First-principles data

At the r2SCAN meta-GGA level, the complex of two manganese atoms replacing two copper atoms in Al2Cu in I4/mcm (θ-type cell of 96 sites, r = 4.31 Å (site-to-site 4.24 Å), 2 common host neighbours, ↑↓ moments) (remark: not checked against measurements; the functionals find different magnetic states) shows an energy cost of switching to parallel (ferromagnetic) alignment of the moments of 0.044 eV.

According to r2SCAN meta-GGA, the complex of two cobalt atoms replacing two copper atoms in Cu in Fm-3m (108-site cell, d = 3.58 Å (sites 3.57 Å apart), 4 host neighbours in common, FM-aligned moments) (remark: not checked against measurements; a lower filling of the d orbitals may be missing) has an energy of another magnetic state above this one, with antiparallel moments of 0.019 eV.